At the HSE06 level, Ca₄BiSbO(1 0 1) [I4mm, #107] (outermost layer CaO, subsurface Ca, from the bulk band edges) shows an electron affinity (EA) of 1.02 eV.